{"formula": "clean W(100)", "case": "one impact of a neutral 15 eV He atom, incident along the normal, on a line that passes 1.63 Å from W at the top and 1.06 Å from W 1.5 Å below the top, slab at 0 K, at the moment of the greatest force on the projectile", "xc": "RPBE on r²SCAN geometries", "remark": "not checked against measurements; one trajectory, not a mean", "potential energy referenced to the undisturbed surface and a distant projectile [eV]": 13.43}
{"formula": "fluorinated (-111) surface of monoclinic HfO2 with 18.3 fluorine atoms per square nanometer", "case": "one impact of a neutral 5 eV F atom, incident along the normal, on a line that passes 1.14 Å from F 1.0 Å above the top and 1.30 Å from Hf 0.5 Å below the top, slab at 0 K, at the moment of the greatest force on the projectile", "xc": "r²SCAN+rVV10 on r²SCAN geometries", "remark": "not checked against measurements; one trajectory, not a mean", "potential energy referenced to the undisturbed surface and a distant projectile [eV]": 1.08}
{"formula": "clean Pt(111)", "case": "one impact of a neutral 6.8 eV Xe atom, at peak projectile force in an impact at 45° to the surface normal on a slab at 0 K, incoming line at perpendicular distances of 1.72 and 1.99 Å from two uppermost Pt atoms", "xc": "RPBE on r²SCAN geometries", "remark": "not checked against measurements; one trajectory, not a mean", "potential energy referenced to the undisturbed surface and a distant projectile [eV]": 2.87}
{"formula": "graphite (0001)", "case": "one impact of a neutral 30 eV Ar atom, incident along the normal, on a line that passes 0.08 Å from C at the top and 1.36 Å from C at the top, slab at 0 K, at the moment of the greatest force on the projectile", "xc": "r²SCAN+rVV10 on r²SCAN geometries", "remark": "not checked against measurements; one trajectory, not a mean", "potential energy referenced to the undisturbed surface and a distant projectile [eV]": 15.28}
{"formula": "clean Mo(110)", "case": "one impact of a neutral 25 eV H atom, perpendicular incidence, nominal impact point 0.1 Å from the topmost Mo, incidence axis 0.10 Å from Mo in the top layer and 1.47 Å from Mo 2.1 Å below that layer, Ts = 0 K, evaluated at the projectile's force maximum", "xc": "r²SCAN", "remark": "not checked against measurements; one trajectory, not a mean; leaves out the loss to the electrons, which may be larger", "potential energy referenced to the undisturbed surface and a distant projectile [eV]": 24.62}
{"formula": "clean Cu(111)", "case": "one impact of a neutral 5 eV F atom, perpendicular incidence, nominal impact point 0.1 Å from the topmost Cu, incidence axis 0.10 Å from Cu in the top layer and 1.36 Å from Cu 2.1 Å below that layer, Ts = 0 K, evaluated at the projectile's force maximum", "xc": "r²SCAN", "remark": "not checked against measurements; one trajectory, not a mean", "potential energy referenced to the undisturbed surface and a distant projectile [eV]": 3.44}
{"formula": "single layer of MoS2", "case": "one impact of a neutral 15 eV Ar atom, incident along the normal, aimed at a point 0.1 Å from the highest atom, which is S, on a line that passes 0.10 Å from S at the top and 1.73 Å from Mo 1.6 Å below the top, slab at 0 K, at the moment of the greatest force on the projectile", "xc": "RPBE on r²SCAN geometries", "remark": "not checked against measurements; one trajectory, not a mean", "potential energy referenced to the undisturbed surface and a distant projectile [eV]": 7.86}
{"formula": "bromine-terminated silicon (100) in the 2×1 reconstruction (one Br at each end of every dimer)", "case": "one impact of a neutral 25 eV H atom, incident along the normal, on a line that passes 0.93 Å from Br 2.1 Å above the top and 0.70 Å from Si at the top, slab at 0 K, at the moment of the greatest force on the projectile", "xc": "r²SCAN+rVV10 on r²SCAN geometries", "remark": "not checked against measurements; one trajectory, not a mean", "potential energy referenced to the undisturbed surface and a distant projectile [eV]": 4.34}
{"formula": "a-SiO2 with 1.4 free OH/nm²", "case": "one impact of a neutral 25 eV Ar atom, incident along the normal, aimed at a point 0.1 Å from the middle of the widest gap between the top atoms, on a line that passes 0.78 Å from O 3.4 Å below the top and 1.48 Å from Si 3.7 Å below the top, slab at 0 K, at the moment of the greatest force on the projectile", "xc": "PBEsol on r²SCAN geometries", "remark": "not checked against measurements; one trajectory, not a mean; a learned potential made the glass", "potential energy referenced to the undisturbed surface and a distant projectile [eV]": 7.61}
{"formula": "clean Ru(0001)", "case": "one impact of a neutral 25 eV Ar atom, incident along the normal, aimed at a point 0.1 Å from the middle of the widest gap between the top atoms, on a line that passes 1.46 Å from Ru at the top and 1.58 Å from Ru at the top, slab at 0 K, at the moment of the greatest force on the projectile", "xc": "r²SCAN+rVV10 on r²SCAN geometries", "remark": "not checked against measurements; one trajectory, not a mean", "potential energy referenced to the undisturbed surface and a distant projectile [eV]": 14.58}
{"formula": "clean Si0.5Ge0.5(100) with the p(2×2) buckled-dimer reconstruction", "case": "one impact of a neutral 25 eV Ar atom, incident along the normal, aimed at a point 0.1 Å from the middle of the widest gap between the top atoms, on a line that passes 0.51 Å from Ge 2.9 Å below the top and 1.52 Å from Ge 4.3 Å below the top, slab at 0 K, at the moment of the greatest force on the projectile", "xc": "r²SCAN+rVV10 on r²SCAN geometries", "remark": "not checked against measurements; one trajectory, not a mean", "potential energy referenced to the undisturbed surface and a distant projectile [eV]": 15.34}
{"formula": "p(2×2) asymmetric-dimer model of clean Ge(100)", "case": "one impact of a neutral 25 eV Ar atom, incident along the normal, on a line that passes 0.78 Å from Ge 3.0 Å below the top and 1.28 Å from Ge 4.4 Å below the top, slab at 0 K, at the moment of the greatest force on the projectile", "xc": "RPBE on r²SCAN geometries", "remark": "not checked against measurements; one trajectory, not a mean", "potential energy referenced to the undisturbed surface and a distant projectile [eV]": 13.97}